Calculated properties

unsupported ultrathin film of rutile-phase GeO2 (P42/mnm) consisting of 10 cation planes parallel to (001), 2×2 cell, with 4 HF taken up on each face per 78 Å² cell / r2SCAN+rVV10 (remark: not checked against measurements) / mean bond length of OH bound to 1 cation (at the surface) 1.75 Å / mean Bader charge of OH bound to 1 cation (at the surface) -0.55 e / mean bond length of OH bound to 2 cations (at the surface) 1.94 Å / mean Bader charge of OH bound to 2 cations (at the surface) -0.61 e